DFT results

Formula & Case & Method & Remark & Stable charge state throughout the Si band gap [e] \\
\hline
Si vacancy with 2 added H atoms near the HfSiO$_4$/Si(001) interface & 3.1 Å deep in Si, interface 1, top HfSiO$_4$/Si(001) interface & HISS & one site in one model; shallow levels aren't counted; includes a wider rearrangement of the stack & 0.00 \\